PBE gives a neutral missing N atom (v$_\text{N}$) in Ca$_2$NF (R$\bar{3}$m) (28 atoms per supercell, pure elements as reference) a formation energy of 3.5 eV.
r2SCAN gives neutral interstitial N (N$_\text{i}$) in HfZrTiN$_3$ (P3m1) (+1.5% biaxial (0001) strain, 24-atom supercell, elemental reference states) (remark: doubtful: it includes the strain energy of another functional's geometry) a formation energy of 3.6 eV.
PBE predicts that a neutral Se vacancy (next to 3 Pt) in PdPtTe2Se2 (P3m1) (24-atom cell, from the pure elements) (remark: doubtful: it includes the strain energy of another functional's geometry) has a formation energy of 1.5 eV.
PBE predicts that the neutral H interstitial (H$_\text{i}$) in TaWN$_2$ (Pmm2) (24 atoms per supercell, pure elements as reference) has a formation energy of 1.5 eV.
LDA predicts that a neutral missing Pb atom (v$_\text{Pb}$) in PbGe (F$\bar{4}$3m) (in the germanium-rich limit, using a cell of 32 atoms) has a formation energy of 2.5 eV.
r2SCAN predicts that a neutral missing O atom (v$_\text{O}$) in rutile CrO$_2$ (P4$_2$/mnm) (in the chromium-rich limit, using a cell of 24 atoms) has a formation energy of -0.6 eV.
LDA gives the neutral F interstitial (F$_\text{i}$) in CeO$_2$ (I4$_1$/amd) (in the cerium-rich limit, using a cell of 30 atoms) a formation energy of -1.2 eV.
RPBE gives a neutral H interstitial in zinc-blende ZnSe (F-43m) (32-atom cell, Zn-rich) (remark: doubtful: it includes the strain energy of another functional's geometry) a formation energy of 2.8 eV.
PET-OMat-S (machine-learned potential) predicts that a neutral missing As atom (v$_\text{As}$) in Cu$_2$Co$_2$AsSb (P4mm) (24 atoms per supercell, pure elements as reference) has a formation energy of 2.8 eV.
PET-MAD-S 1.6+D3(BJ) (machine-learned potential) predicts that neutral Se on the Sb site (Se$_\text{Sb}$) (3-fold site) in a sheet of Bi$_2$Sb$_2$Se$_3$Te$_3$ (20 atoms per supercell, pure elements as reference) has a formation energy of 1.1 eV.
PBE predicts that a neutral missing Sn atom (v$_\text{Sn}$) (site 2 of 2) in SnSi$_2$ (P3m1) (in the silicon-rich limit, using a cell of 24 atoms) (remark: doubtful) has a formation energy of 3.4 eV.
PET-OMAD-S (machine-learned potential) predicts that a neutral missing In atom (v$_\text{In}$) in InGaTe$_2$ (P4/mmm) (32 atoms per supercell, pure elements as reference) has a formation energy of 0.6 eV.
MACE-MPA-0 (machine-learned potential) predicts that a neutral missing Cu atom (v$_\text{Cu}$) in Sn$_3$CuO$_4$ (P4mm) (32 atoms per supercell, pure elements as reference) (remark: doubtful: it includes the strain energy of another functional's geometry) has a formation energy of 0.2 eV.
PBEsol gives neutral interstitial N (N$_\text{i}$) in WC-type NbN (in the niobium-rich limit, using a cell of 54 atoms) (remark: doubtful: it includes the strain energy of another functional's geometry) a formation energy of 6.0 eV.
PBEsol predicts that a neutral O vacancy (site 1 of 4) in Sn2GeSiO8 (Cmm2) (24-atom cell, from the pure elements) has a formation energy of 4.0 eV.
rev-vdW-DF2 predicts that a neutral missing Ta atom (v$_\text{Ta}$) in Ta$_6$CN$_2$ (P312) (27 atoms per supercell, pure elements as reference) (remark: doubtful: it includes the strain energy of another functional's geometry) has a formation energy of 3.8 eV.
PET-MAD-S 1.6 (machine-learned potential) predicts that neutral Ge on the Si site (Ge$_\text{Si}$) in SiGe$_7$ (Cm) (in the silicon-rich limit, using a cell of 32 atoms) has a formation energy of 0.0 eV.
PBE gives a neutral missing Te atom (v$_\text{Te}$) (next to 3 Sb and 3 Te) in GeSb$_2$Te$_4$ (R$\bar{3}$m) (28 atoms per supercell, pure elements as reference) (remark: doubtful: it includes the strain energy of another functional's geometry) a formation energy of 0.5 eV.
PBE predicts that the neutral O interstitial (O$_\text{i}$) in TiNbC$_2$ (P4/mmm) (32 atoms per supercell, pure elements as reference) (remark: doubtful: it includes the strain energy of another functional's geometry) has a formation energy of 2.3 eV.
PBEsol predicts that a neutral Al vacancy in Y3Al2InN6 (P31m) (36-atom cell, from the pure elements) has a formation energy of 8.3 eV.
WC predicts that a neutral missing O atom (v$_\text{O}$) in HfSiO$_4$ (F$\bar{4}$3m) (24 atoms per supercell, pure elements as reference) (remark: doubtful: it includes the strain energy of another functional's geometry) has a formation energy of 6.0 eV.
rev-vdW-DF2 predicts that neutral Ge on the Si site (Ge$_\text{Si}$) (next to 4 Si) in GeSi$_2$ (I$\bar{4}$m2) (in the silicon-rich limit, using a cell of 30 atoms) (remark: doubtful: it includes the strain energy of another functional's geometry) has a formation energy of 0.0 eV.
PBEsol predicts that a neutral N vacancy (next to 1 Nb, 3 Ta and 1 V) in Ta3Nb2VN6 (P3) (36-atom cell, from the pure elements) (remark: doubtful: it includes the strain energy of another functional's geometry) has a formation energy of 4.1 eV.
r²SCAN+D3(BJ)-ATM gives a neutral N vacancy (next to 6 Ti) in HfZrTi4N6 (P-1) (24-atom cell, from the pure elements) (remark: doubtful: it includes the strain energy of another functional's geometry) a formation energy of 3.2 eV.
r²SCAN+D3(BJ)-ATM gives the neutral Li interstitial (Li$_\text{i}$) in theta-Al$_2$O$_3$ (in the aluminum-rich limit, using a cell of 30 atoms) (remark: doubtful: it includes the strain energy of another functional's geometry) a formation energy of 3.3 eV.
PBEsol predicts that a neutral Cr vacancy in CrB (Cmcm) (24-atom cell, Cr-rich) has a formation energy of 2.7 eV.
PBEsol predicts that neutral In on the Ga site (In$_\text{Ga}$) (site 2 of 2) in In$_3$GaN$_4$ (P3m1) (48 atoms per supercell, pure elements as reference) has a formation energy of 0.6 eV.
PBE gives a neutral missing La atom (v$_\text{La}$) in alpha-ThSi2-type LaSi$_2$ (in the lanthanum-rich limit, using a cell of 30 atoms) (remark: doubtful: it includes the strain energy of another functional's geometry) a formation energy of 3.5 eV.
PBEsol gives a neutral missing Sr atom (v$_\text{Sr}$) in cubic SrTiO$_3$ (Pm$\bar{3}$m) (40 atoms per supercell, pure elements as reference) (remark: doubtful) a formation energy of 8.7 eV.
MACE-MPA-0 (machine-learned potential) predicts that a neutral missing Mo atom (v$_\text{Mo}$) in α-MoGe$_2$ (in the molybdenum-rich limit, using a cell of 24 atoms) has a formation energy of 1.7 eV.
PET-OMat-S+D3(BJ) (machine-learned potential) predicts that a neutral missing Pt atom (v$_\text{Pt}$) in half-Heusler TiPtGe (F$\bar{4}$3m) (24 atoms per supercell, pure elements as reference) has a formation energy of 3.2 eV.
PET-OMat-S (machine-learned potential) gives a neutral missing B atom (v$_\text{B}$) in MnB$_2$ (P6/mmm) (in the boron-rich limit, using a cell of 24 atoms) a formation energy of 0.4 eV.